According to GGA-PBEsol, Sr2PbTiO6 (I4/m) has a formation energy of -2.48 eV per atom.

According to GGA-PBEsol, O₃S₃Ti₂Y₂ (P4̄m2) has a total magnetic moment per atom of 0.08 μB/atom.